We ran ωB97M-V//PBE0-D3(BJ) on the gas-phase reaction Hf(NMe2)4(thf) → Hf(NMe2)4 + THF (thf: tetrahydrofuran) (remark: not checked against measurements) and found that its ΔH_diss(298 K) of the bond is 56.7 kJ mol⁻¹, its Gibbs free energy change of the reaction at 298 K and 1 bar is -1 kJ mol⁻¹, its Gibbs free energy change of the reaction at 500 K and 1 bar is -41 kJ mol⁻¹ and its Gibbs free energy change of the reaction at 700 K and 1 bar is -79 kJ mol⁻¹.
We ran transition-state theory on r2SCAN+rVV10 on the reaction Ru(cymene)(chd) → C16H21Ru* + H* (by C-H scission; Ru(cymene)(chd) = (1,3-cyclohexadiene)(p-cymene)ruthenium) at a full inhibitor layer of acetylacetone (enol) (bound by Hacac → C5H7O2* + ½ H2; 2.5 per nm²), less one molecule per cell, on Ru(0001) (clean surface) (1.57 nm² cell, gas at 10 Pa) (remark: not checked against measurements; a spectator ligand has slipped on or left its metal; assumes that the H is carried off; other bonds change too; the top may be a constrained point on the way into the layer; with estimated vibrations) and found that its log10(net TOF / s⁻¹) at 150 °C, without competing reactions is 2.4, its log10(net TOF / s⁻¹) at 250 °C, without competing reactions is 1.4 and its log10(net TOF / s⁻¹) at 350 °C, without competing reactions is 0.7.
We ran transition-state theory on optB88-vdW//r2SCAN+rVV10 (no better than guessing on published processes) on the initial uptake of dicarbonyl(methylcyclopentadienyl)(nitrosyl)molybdenum after the inhibitor (dimethylamino)trimethylsilane (100 Pa; a layer with a one-molecule gap in each cell wherever it stays) on bare TiN(100) against amorphous Al2O3 terminated by 7.2 OH per nm² (precursor at 10 Pa) (remark: r2SCAN+rVV10 missed its lab check on sticking probabilities; first steps on ideal surfaces, not a film's selectivity; one patch of a glass that a learned potential made; the slab has a lower form; this approach missed its lab check on selectivity) and found that its log10 of the uptake rate on TiN(100) over that on Al2O3 at 150 °C is 4.1.
We ran DD-PBE0 on HSE06 geometries on antisite nitrogen on the aluminum sublattice (N_Al) in AlN (charge +1, spin 1/2, about Cs symmetry, nucleus: N with 1 N at 1.45 Å and 3 Al at 1.98 to 2.09 Å, 1.45 Å from the atom with the most spin, mean of 2 alike) and found that its isotropic ¹⁴N hfcc is 1.70 MHz, its axial part b of the ¹⁴N hyperfine interaction (A∥ = a_iso + 2b) is 4.62 MHz, its ¹⁴N NQCC is 5.95 MHz and its spin density integrated over the atom's Voronoi cell is 0.071 electrons.
We ran r2SCAN on the L12 Al3Sc(111) / C11b MoSi2(110) junction (listed from the bottom up, matched at 4:7 surface cells, strained by up to 1.8%, each crystal's close-packed rows turned from the last one's by 10°) (remark: an idealized interface) and found that its net Bader charge on the lower Al3Sc per unit interface area is 6.0 e/nm² and its net Bader charge per area of the upper MoSi2 is -6.0 e/nm².
When an O atom (of a hydroxyl; neighbours Zn at 2.05 Å (which has 4 O), Ga at 2.06 Å (5 O), In at 2.59 Å (6 O); H at 0.976 Å; 0.98 Å from the defect) at interstitial H (charge +1; as a hydroxyl; nearest metals Ga at 2.4 Å, Zn at 2.5 Å, Zn at 2.6 Å, In at 2.9 Å and Zn at 2.9 Å) in a-InGaZnO4 (cooling rate 270 K/ps) is calculated with r2SCAN with a full core hole (remark: such values missed their lab check; a learned potential made the glass; includes a lasting rearrangement of the glass), the O K-edge absorption onset shift relative to the same atom without the defect is 1.56 eV and the E_centroid(with defect) − E_centroid(without defect) for the same atom's O K-edge absorption is 0.93 eV.
We ran transition-state theory on rev-vdW-DF2//r2SCAN+rVV10 on the reaction C2H3O2* + H2 → AcOH + H* at a full inhibitor layer of acetic acid (bound by AcOH + OH* → C2H3O2* + H2O; 3.4 per nm²) on amorphous SiO2 with 4.1 OH per nm² (1.45 nm² cell, gas at 10 Pa) (remark: r2SCAN+rVV10 missed its lab check on layers' densities and losses; one patch of a glass that a learned potential made; the slab has a lower form) and found that its Arrhenius activation energy of the surface reaction starting from the adsorbed state at 250 °C is 1.69 eV, its log10 of the surface reaction rate constant relative to the adsorbed state, k in s⁻¹, T = 250 °C is -6.3, its lg(k_rev/s⁻¹), T = 250 °C is 3.2 and its log10 γ (γ = reaction probability per collision) at 250 °C is -19.0.
We ran ωB97M-V//ωB97X-D3(BJ) on the gas-phase dissociation MeSH → CH3 + SH (parent molecule: methanethiol) (remark: not checked against measurements) and found that its D_0 is 3.17 eV.
We ran r2SCAN+rVV10 with PBEsol's Born charges and ε∞ on Al-doped rutile TiO2 with 2 Al replacing Ti and 1 O vacancy per 8 formula units (lowest arrangement found, stress-free, space group Cm, the ideal rutile cell's axes a ≤ b, single domain at 0 K and fixed strain) (remark: this method missed its lab check; a lower form of the rutile cell exists; undoped rutile TiO2 comes out much too soft) and found that its minimum eigenvalue of the total (electronic + ionic) dielectric tensor is 28.0, its intermediate principal static dielectric constant is 30.2 and its max. principal static k-value is 67.7.
When Hf(OEt)4 adsorbed on Si(100)-(2×1), with one OH and one H on each dimer, and every OH on the same side of the row (coverage 0.42 per nm², intact) is calculated with r2SCAN+rVV10 (remark: partly dissociated, with a bond stretched by over 18%; a bond of the surface opens), the E_def(surface) is 2.12 eV, the adsorbate contribution to the deformation energy is 2.20 eV, the interaction energy of the deformed adsorbate and surface is -5.89 eV and the nonlocal vdW term of the adsorption energy is -0.76 eV.
We ran transition-state theory on r2SCAN+rVV10 (no better than guessing on published processes) on the initial uptake of (benzene)(1,3-cyclohexadiene)ruthenium after the inhibitor bis(dimethylamino)dimethylsilane (100 Pa; a full layer wherever it stays) on bare TiN(100) versus amorphous Si3N4 with 4.3 NH2 and 4.3 NH per nm² (precursor at 10 Pa) (remark: this method missed its lab check on sticking probabilities; first steps on ideal surfaces, not a film's selectivity; one patch of a glass that a learned potential made; the limits are for a further step that takes 1 s or no time; the slab has a lower form; this approach missed its lab check on selectivity; uptake on Si3N4 may be too low; uptake on TiN(100) is rough) and found that its log₁₀ of uptake rate on TiN(100) over Si3N4 (lower limit, 150 °C) is -1.8, its log₁₀ of uptake rate on TiN(100) over Si3N4 (lower limit, 250 °C) is -1.5, its log₁₀ of uptake rate on TiN(100) over Si3N4 (lower limit, 350 °C) is 12.2, its upper end of the estimated range of log10 of the TiN(100)-to-Si3N4 uptake rate ratio at 150 °C is 2.9, its upper end of the estimated range of log10 of the TiN(100)-to-Si3N4 uptake rate ratio at 250 °C is 5.0 and its upper end of the estimated range of log10 of the TiN(100)-to-Si3N4 uptake rate ratio at 350 °C is 19.8.
We ran r2SCAN on wurtzite GaN with In on 33.3% of the cation sites ((0001) film at +2% biaxial strain, one quasi-random Ga32In16N48 cell) (remark: not checked against measurements) and found that its static dielectric constant in the c-plane, strain-clamped is 11.52 and its clamped static relative permittivity along the c axis is 12.35.